First-principles data

## the reaction 5 TiI4(g) + 23 SiH3N(CH3)2(g) → Ti5Si3(s) + 23 CH3NCH2(g) + 20 SiH3I(g) + 16 H2(g)
RPBE//rev-vdW-DF2 results
remark: this method missed its lab check, putting depositions too far uphill
reaction energy (electronic): 30.88 eV
reaction free energy at 200 °C with each gas at 1 bar: 6.30 eV
reaction free energy at 300 °C with each gas at 1 bar: 2.11 eV
reaction free energy at 400 °C with each gas at 1 bar: -2.09 eV

## SiO$_2$(101) (α-cristobalite, 4.9 single silanols/nm²), band of the bend of CH bonded to two C and Hf (the 5th highest in wavenumber of 6 such; 4 modes per cell) at the reacting site before the step O-Hf(C5H5)2Cl* + H2O → O-Hf(C5H5)2(OH)* + HCl (earlier: HfCp2Cl2 binds at O-H and loses Cl as HCl), 1.6 nm² cell
r2SCAN+rVV10 results
remark: such values missed their lab check in r2SCAN+rVV10
intensity-weighted ⟨ν̃_harm⟩: 925 1/cm
harmonic frequency ω of the deuterated analog (D for H): 746 1/cm

## H-terminated Ge(111) (one H per surface Ge atom), etch step (*Ge)GeF3 → *GeF + GeF2(g) (GeF2 leaving), 1.25 nm² cell
HSE06-D3(BJ)//r2SCAN+rVV10 results
remark: its k-points omit Γ, so the gap may be too wide
slab LUMO energy vs. vacuum after reaction, with any gas-phase product removed: -3.36 eV

## InAl3P4 (space group P-43m), Mn on Al's site, an ordered alloy
r2SCAN with HSE06 band edges results
remark: such peaks were too low in GaN; this method missed its lab check on levels
PL peak position for radiative electron capture by the 0 charge state: 1.31 eV